First-principles data

At the DFT-r2SCAN level, a (01-12) slab of shandite-type Pb2Pd3Se2 (top layer PdPb2, then Se) shows a work function of 3.62 eV.

According to DFT-r2SCAN, the (011) surface of ScMnFe (Imma) (ending in half a plane of Fe over Sc) has a work function of 3.11 eV.

At the DFT-r2SCAN level, a (101) slab of tetragonal Ca-Cu-Al compound CaCu4Al8 (No. 139) (top layer Al, then CaCu2Al2) shows a work function of 4.03 eV.

According to DFT-r2SCAN, a (100) slab of tetragonal Sr2Au3Ga4Si (strontium gold gallium silicide) (No. 115) (top layer SrAu2Ga2, then SrAuGa2Si) has a work function of 3.82 eV.

According to DFT-r2SCAN, a (0001) slab of rhombohedral CN4Ti8 (No. 166) (top layer C, then 4 Ti) has a work function of 5.30 eV.

According to r2SCAN+rVV10, a (0001) slab of trigonal Ca9Bi3N2 (calcium bismuth nitride) (No. 164) (top layer Bi, then 3 Ca) has a work function of 3.47 eV.

At the DFT-r2SCAN level, the (100) surface of Hf5Te4 (I4/m) (ending in Te over Hf) shows a work function of 3.39 eV.

At the DFT-r2SCAN level, a (100) slab of orthorhombic Sc2GaGe (scandium gallium germanide) (No. 38) (top layer ScGe, then ScGa) shows a work function of 3.84 eV.

At the DFT-r2SCAN level, a (001) slab of tetragonal La-Mg-Ga compound La2MgGa7 (No. 115) (top layer a half-occupied layer of La, then Ga) shows a work function of 2.99 eV.

According to DFT-r2SCAN, a (011) slab of orthorhombic CuRhSnS4 (copper rhodium tin sulfide) (No. 74) (top layer Cu, then 4 S) has a work function of 6.27 eV.

According to DFT-r2SCAN, a (10-10) slab of hexagonal Zr2NiP2 (zirconium nickel phosphide) (No. 194) (top layer P (out of Zr2P), then 2 Zr (out of Zr2P) and Ni2P2) has a work function of 4.13 eV.

According to DFT-r2SCAN, a (001) slab of tetragonal Gd5Au2Sb (gadolinium gold antimonide) (No. 140) (top layer 2 Gd, then GdAu2) has a work function of 3.05 eV.

At the DFT-r2SCAN level, a (0001) slab of hexagonal Mg15Si (magnesium silicide) (No. 187) (top layer 3 Mg, then Mg) shows a work function of 3.85 eV.

According to DFT-r2SCAN, a (10-11) slab of rhombohedral Zr-V-Fe compound Zr2VFe3 (No. 166) (top layer VFe2, then Zr) has a work function of 4.59 eV.

At the DFT-r2SCAN level, a (211) slab of tetragonal Th-Au compound Th2Au (No. 140) (top layer Au, then Th) shows a work function of 3.46 eV.

At the DFT-r2SCAN level, a (111) slab of cubic Ni2GaO4 (nickel gallium oxide) (No. 227) (top layer Ni, then Ga) shows a work function of 2.80 eV.